formula, symmetry, method, calculated band gap [eV]
PdInSn, Ima2, r2SCAN, 0.00